Simulation summary

At the HSE06 on r2SCAN geometries level, a Ga atom (bonded to 5 O; to 6 O without the defect; 3.99 Å from the defect) at an O vacancy holding one H (charge -1; as H on metal; the missing O was bonded to 4 In; nearest metals In at 2.0 Å, In at 2.1 Å, In at 2.3 Å, In at 2.4 Å and In at 3.8 Å) in amorphous InGaO_x (In/Ga = 1/1) (remark: such values missed their lab check; a learned potential made the glass; it may ionize in a larger cell; metals trap two of the electrons, and in HSE06 such forms are almost never as stable as charge +1) shows a ⁷¹Ga quadrupole coupling constant (C_Q) of 29.8 MHz.
According to DFT-r2SCAN, a Ga atom (bonded to 4 O; 3.95 Å from the defect) (the higher in coupling of 2 such) at interstitial H (charge -1; as a hydroxyl; nearest metals Ga at 2.5 Å, In at 2.7 Å, Ga at 3.1 Å, In at 3.2 Å and Ga at 3.2 Å) in amorphous InGaO_x (In/Ga = 1/2) (remark: such values missed their lab check; a learned potential made the glass; the structure isn't a minimum in HSE06; metals trap two of the electrons, and in HSE06 such forms are almost never as stable as charge +1; includes a lasting rearrangement of the glass) has a ⁷¹Ga quadrupole coupling constant (C_Q) of 18.4 MHz and an electric field gradient asymmetry parameter of 0.79.
According to LAK on r2SCAN geometries, a Ga atom (bonded to 5 O at 1.87 to 2.06 Å) in glassy Ga2O3 (sample 7, generated by quenching, no defect introduced) (remark: such values missed their lab check; a learned potential made the glass) has a ⁷¹Ga quadrupole coupling constant (C_Q) of -20.2 MHz.
At the LAK on r2SCAN geometries level, a Ga atom (bonded to 4 O at 1.82 to 1.88 Å) (the higher in coupling of 2 such) in amorphous GaZnO_x (Ga/Zn = 5/1) (sample 3, generated by quenching, no defect introduced) (remark: such values missed their lab check; a learned potential made the glass) shows a ⁷¹Ga quadrupole coupling constant (C_Q) of 16.8 MHz.
According to r2SCAN with semicore states, a Ga atom (bonded to 5 O at 1.83 to 2.19 Å) in amorphous GaZnO_x (Ga/Zn = 2/1) (sample 4, generated by quenching, no defect introduced) (remark: such values missed their lab check; a learned potential made the glass) has a ⁷¹Ga quadrupole coupling constant (C_Q) of -26.9 MHz.
At the DFT-r2SCAN level, a Ga atom (bonded to 4 O; 3.68 Å from the defect) at interstitial H (charge -1; as H on metal; nearest metals Zn at 1.7 Å, Zn at 1.7 Å, Zn at 2.8 Å, Zn at 3.1 Å and Ga at 3.2 Å) in amorphous Ga-Zn oxide (Ga:Zn = 1:1) (remark: such values missed their lab check; a learned potential made the glass; usually not the lowest form at this charge) shows a ⁷¹Ga quadrupole coupling constant (C_Q) of 16.5 MHz and an electric field gradient asymmetry parameter of 0.73.
According to LAK on r2SCAN geometries, a Ga atom (bonded to 4 O; 3.51 Å from the defect) at an O vacancy (charge 0; the missing O was bonded to 2 In and 2 Zn; nearest metals Zn at 1.6 Å, Zn at 1.7 Å, In at 2.0 Å, In at 2.3 Å and Ga at 3.3 Å) in non-crystalline In–Ga–Zn oxide with [In]:[Ga]:[Zn] = 5:1:3 (remark: such values missed their lab check; a learned potential made the glass; the structure isn't a minimum in HSE06) has a ⁷¹Ga quadrupole coupling constant (C_Q) of -8.5 MHz.
At the r2SCAN with semicore states level, a Ga atom (bonded to 5 O at 1.82 to 2.12 Å) in amorphous In-Ga-Zn oxide (In:Ga:Zn = 2:3:1) (defect-free, quenched sample 5) (remark: such values missed their lab check; a learned potential made the glass) shows a ⁷¹Ga quadrupole coupling constant (C_Q) of -15.5 MHz.
According to DFT-r2SCAN, a Ga atom (bonded to 4 O; 3.96 Å from the defect) at an O vacancy with one H 4.1 Å away (charge +1; as H on metal; the missing O was bonded to 3 Ga; the metals nearest to the vacant site are Ga at 2.2 Å, Ga at 2.6 Å, Ga at 2.9 Å, Ga at 3.1 Å and Ga at 3.1 Å) in amorphous InGaO_x (In/Ga = 1/5) (remark: such values missed their lab check; a learned potential made the glass) has a ⁷¹Ga quadrupole coupling constant (C_Q) of -18.4 MHz and an electric field gradient asymmetry parameter of 0.69.
According to HSE06 on r2SCAN geometries, a Ga atom (bonded to 4 O; 3.79 Å from the defect) at an O vacancy with one H 4.0 Å away (charge -1; as H on metal; the missing O was bonded to 1 Ga and 2 Zn; the metals nearest to the vacant site are Zn at 1.4 Å, Zn at 1.7 Å, Ga at 2.1 Å, Ga at 3.1 Å and Zn at 3.2 Å) in amorphous GaZnO_x (Ga/Zn = 1/2) (remark: such values missed their lab check; a learned potential made the glass; metals trap two of the electrons, and in HSE06 such forms are almost never as stable as charge +1) has a ⁷¹Ga quadrupole coupling constant (C_Q) of -19.5 MHz.
At the DFT-r2SCAN level, a Ga atom (bonded to 4 O; 2.32 Å from the defect) at an O vacancy (charge +2; the missing O was bonded to 1 In, 1 Ga and 1 Zn; nearest metals In at 2.2 Å, Ga at 2.3 Å, Zn at 2.4 Å, Zn at 3.2 Å and Zn at 3.3 Å) in amorphous In-Ga-Zn oxide (In:Ga:Zn = 1:1:2) (remark: such values missed their lab check; a learned potential made the glass) shows a ⁷¹Ga quadrupole coupling constant (C_Q) of 38.2 MHz and an electric field gradient asymmetry parameter of 0.31.
At the HSE06 on r2SCAN geometries level, a Ga atom (bonded to 4 O; 3.14 Å from the defect) at an O vacancy (charge +2; the missing O was bonded to 1 In, 2 Ga and 1 Zn; nearest metals In at 2.3 Å, Zn at 2.4 Å, Ga at 2.6 Å, Ga at 2.7 Å and Ga at 3.1 Å) in amorphous In-Ga-Zn oxide (In:Ga:Zn = 3:2:1) (remark: such values missed their lab check; a learned potential made the glass) shows a ⁷¹Ga quadrupole coupling constant (C_Q) of 24.4 MHz.
At the LAK on r2SCAN geometries level, a Ga atom (bonded to 4 O at 1.81 to 1.83 Å) in amorphous In-Ga-Zn oxide (In:Ga:Zn = 1:3:6) (defect-free, quenched sample 8) (remark: such values missed their lab check; a learned potential made the glass) shows a ⁷¹Ga quadrupole coupling constant (C_Q) of -5.0 MHz.
According to LAK on r2SCAN geometries, a Ga atom (bonded to 3 O and 1 H; to 4 O without the defect; 1.54 Å from the defect) at an O vacancy holding one H (charge -1; as H on metal; the missing O was bonded to 1 In, 1 Ga and 1 Zn; nearest metals Ga at 1.5 Å, Zn at 1.9 Å, In at 2.0 Å, Zn at 3.4 Å and Zn at 3.7 Å) in non-crystalline In–Ga–Zn oxide with [In]:[Ga]:[Zn] = 2:1:2 (remark: such values missed their lab check; a learned potential made the glass; it may ionize in a larger cell; metals trap two of the electrons, and in HSE06 such forms are almost never as stable as charge +1) has a ⁷¹Ga quadrupole coupling constant (C_Q) of -12.0 MHz.
At the r2SCAN with semicore states level, a Ga atom (bonded to 6 O at 1.90 to 2.03 Å) in amorphous In-Ga oxide (In:Ga = 2:1) (defect-free, quenched sample 3) (remark: such values missed their lab check; a learned potential made the glass) shows a ⁷¹Ga quadrupole coupling constant (C_Q) of -11.0 MHz.
According to DFT-r2SCAN, a Ga atom (bonded to 5 O; 3.86 Å from the defect) at interstitial H (charge -1; as a hydroxyl; nearest metals In at 2.6 Å, In at 2.6 Å, In at 2.7 Å, Ga at 3.1 Å and In at 3.1 Å) in non-crystalline In–Ga–Zn oxide with [In]:[Ga]:[Zn] = 4:1:1 (remark: such values missed their lab check; a learned potential made the glass; metals trap two of the electrons, and in HSE06 such forms are almost never as stable as charge +1; includes a lasting rearrangement of the glass) has a ⁷¹Ga quadrupole coupling constant (C_Q) of 16.7 MHz and an electric field gradient asymmetry parameter of 0.49.
At the DFT-r2SCAN level, a Ga atom (bonded to 5 O; to 4 O without the defect; 2.92 Å from the defect) at an O vacancy (charge +2; the missing O was bonded to 3 Ga; nearest metals Ga at 2.4 Å, Ga at 2.7 Å, Ga at 2.9 Å, Ga at 3.3 Å and Ga at 3.5 Å) in amorphous In-Ga-Zn oxide (In:Ga:Zn = 1:4:1) (remark: such values missed their lab check; a learned potential made the glass) shows a ⁷¹Ga quadrupole coupling constant (C_Q) of -32.2 MHz and an electric field gradient asymmetry parameter of 0.46.
According to HSE06 on r2SCAN geometries, a Ga atom (neighbours O at 1.84, 1.85 and 1.87 Å; H at 1.62 Å; nearest metal Zn at 2.95 Å; 1.62 Å from the defect) at an O vacancy holding two H (charge 0; as two H on metals; the missing O was bonded to 2 Ga and 1 Zn; nearest metals Ga at 1.8 Å, Zn at 2.0 Å, Ga at 2.8 Å, Zn at 3.2 Å and Zn at 3.3 Å) in amorphous GaZnO_x (Ga/Zn = 1/5) (remark: such values missed their lab check; a learned potential made the glass; includes a lasting rearrangement of the glass) has a ⁷¹Ga quadrupole coupling constant (C_Q) of -6.8 MHz and an electric field gradient asymmetry parameter of 0.62.
According to LAK on r2SCAN geometries, a Ga atom (bonded to 4 O at 1.86 to 1.92 Å) in non-crystalline In–Ga–Zn oxide with [In]:[Ga]:[Zn] = 2:1:1 (sample 8, generated by quenching, no defect introduced) (remark: such values missed their lab check; a learned potential made the glass) has a ⁷¹Ga quadrupole coupling constant (C_Q) of 14.8 MHz.
At the DFT-r2SCAN level, a Ga atom (bonded to 5 O; 3.42 Å from the defect) at an O vacancy (charge +2; the missing O was bonded to 3 In; nearest metals In at 2.1 Å, In at 2.2 Å, In at 2.4 Å, Ga at 3.2 Å and In at 3.3 Å) in glassy InGaZnO4 (remark: such values missed their lab check; a learned potential made the glass) shows a ⁷¹Ga quadrupole coupling constant (C_Q) of -20.8 MHz and an electric field gradient asymmetry parameter of 0.24.
According to LAK on r2SCAN geometries, a Ga atom (neighbours O at 1.85, 1.85, 2.03 and 2.13 Å; H at 1.64 Å; nearest metal In at 3.03 Å; 1.64 Å from the defect) at an O vacancy holding one H (charge +1; as H on metal; the missing O was bonded to 3 In and 1 Ga; nearest metals Ga at 1.8 Å, In at 2.2 Å, In at 2.5 Å, In at 2.8 Å and In at 3.6 Å) in non-crystalline In–Ga–Zn oxide with [In]:[Ga]:[Zn] = 10:1:1 (remark: such values missed their lab check; a learned potential made the glass; the structure isn't a minimum in HSE06) has a ⁷¹Ga quadrupole coupling constant (C_Q) of 17.4 MHz and an electric field gradient asymmetry parameter of 0.45.
At the DFT-r2SCAN level, a Ga atom (neighbours O at 1.86, 1.87 and 1.89 Å; H at 1.60 Å; nearest metal Zn at 2.92 Å; 1.6 Å from the defect) at an O vacancy holding one H (charge -1; as H on metal; the missing O was bonded to 2 Ga and 2 Zn; nearest metals Ga at 1.8 Å, Zn at 2.2 Å, Ga at 2.4 Å, Zn at 3.3 Å and Ga at 3.6 Å) in amorphous In-Ga-Zn oxide (In:Ga:Zn = 1:3:2) (remark: such values missed their lab check; a learned potential made the glass; metals trap two of the electrons, and in HSE06 such forms are almost never as stable as charge +1) shows a ⁷¹Ga quadrupole coupling constant (C_Q) of 14.5 MHz and an electric field gradient asymmetry parameter of 0.58.
At the LAK on r2SCAN geometries level, a Ga atom (neighbours O at 1.82, 1.86 and 1.90 Å; H at 1.55 Å; nearest metal Zn at 3.04 Å; 1.55 Å from the defect) at an O vacancy with one H 2.2 Å away (charge -1; as H on metal; the missing O was bonded to 1 Ga and 2 Zn; the metals nearest to the vacant site are In at 1.6 Å, In at 1.8 Å, Ga at 2.5 Å, Zn at 2.6 Å and Zn at 3.2 Å) in amorphous In-Ga-Zn oxide (In:Ga:Zn = 2:1:3) (remark: such values missed their lab check; a learned potential made the glass; the structure isn't a minimum in HSE06; metals trap two of the electrons, and in HSE06 such forms are almost never as stable as charge +1; includes a lasting rearrangement of the glass) shows a ⁷¹Ga quadrupole coupling constant (C_Q) of -17.0 MHz and an electric field gradient asymmetry parameter of 0.59.